Calculated properties

r2SCAN+SOC run on monoclinic hafnium titanium iridium silicide Hf2Ti5IrSi8 (space group Pm, no. 6), +3.6% biaxial strain parallel to (010) finished: DOS within ~0.4 eV of EF = 0.481 states/eV per atom
DFT-r2SCAN run on wurtzite CdTe, starting prototype: wurtzite finished: polycrystalline shear modulus in the Voigt-Reuss-Hill approximation = 13.57 GPa, Young's modulus E in the Hill approximation = 36.62 GPa, elastic stiffness coefficient c11 = 59.23 GPa, elastic stiffness coefficient c12 = 33.32 GPa, elastic stiffness coefficient c13 = 27.15 GPa; vs experimental value: CdTe (F-43m): shear modulus 14.2 GPa; CdTe (phase not stated): Young's modulus 35.9 GPa (polycrystal, 77 K, hot-pressed Irtran)
TPSS run on L11 CuNi (remark: doubtful) finished: DOS within ~0.2 eV of EF = 0.794 states/eV per atom
RPBE+U run on orthorhombic GeSiO4 (space group Cmmm, no. 65) finished: V/N = 9.1 Å^3/atom
DFT-PBE run on hexagonal lanthanum ruthenium platinum boride La2Ru3Pt3B4 (space group P6/mmm, no. 191), -3% biaxial strain parallel to (10-10) finished: DOS within ~0.4 eV of EF = 0.414 states/eV per atom
GFN1-xTB (tight binding) run on rock-salt TiN (space group Fm-3m), +3% uniaxial strain along [001], other dimensions held finished: strain energy = 9.930 meV atom⁻¹, stress along the uniaxial loading direction (positive for tension) = 9.870 GPa
DFT-PBEsol run on orthorhombic tungsten molybdenum carbide WMo5C6 (space group Amm2, no. 38), -0.5% [001] uniaxial strain finished: longest Mo bond length in the first coordination shell = 2.187 Å, mean ε_trans = 0.113 %
DFT-PBE run on hexagonal Li-Ba-Bi compound LiBaBi (space group P-62m, no. 189) finished: lowest optical phonon frequency at Γ (imaginary shown as negative) = 41.17 1/cm